Within r²SCAN, LaAuTe (Pnma) is found to have a volume of 29.4 Å³ per atom.
La2ThC2 (P-3m1) was studied in r2SCAN+rVV10, where its volume equals 24.5 Å³ per atom.